- Bi₂EuSrBa [P2/m], 1 + 1 superlattice: DFT (PBEsol) volume 39.9 Å³ per atom
- Fe₂CoMn [P4/mmm], 3 + 3 superlattice: DFT (r2SCAN) (remark: doubtful: it includes the strain energy of another functional's geometry) formation energy 0.03 eV per atom
- HfNbPt2Si2 [Pmn21]: DFT (r2SCAN) density 12.78 g/cm³, mean distance to the nearest neighbour 2.520 Å, lattice constant a 3.845 Å, lattice constant b 6.510 Å, lattice constant c 7.452 Å, mean distance from Si to its 9 nearest neighbours 2.625 Å
- CoFeTa₂Zr₂ [P42₁2], 1 + 1 superlattice: MS2 (remark: doubtful: it includes the strain energy of another functional's geometry) formation energy -0.10 eV per atom